Calculated properties

Task: estimate the PBEsol ΔSCF on r2SCAN+rVV10 geometries result for a surface Al atom (bonded to 6 Ru and Al, and to 2 F of the adsorbate; 0.2 Å above the adsorbate-free surface's top heavy atom) beside reacted WF6 (split into F4W (on Al and Ru) and 2 × F (on Al and Ru)) on clean RuAl(110) (adsorbed at a surface density of 1.00 × 10¹⁴ per cm²) (remark: its lab check passed, but had no case like this; its calibration, in a metal, may not carry over; other products may be lower).
Answer: Al 2p3/2 BE (vs. E_F, one-point calibration to experiment) 72.94 eV

Q: What does r2SCAN ΔSCF on r2SCAN+rVV10 geometries give for a surface Al atom (bonded to 3 O, and to F of the adsorbate; 0.2 Å above the adsorbate-free surface's top heavy atom) beside reacted SiMe3F (split into C2H6FSi (on Al and O) and CH3 (on Al)) on clean α-Al2O3(0001) (adsorbed at a surface density of 0.73 × 10¹⁴ per cm²) (remark: its lab check passed, but had no case like this; its calibration, in a metal, may not carry over; other products may be lower)?
A: The binding energy E_b of the aluminum 2p3/2 level with respect to the vacuum level of the surface without adsorbates (calibrated to one measured line) is 78.97 eV.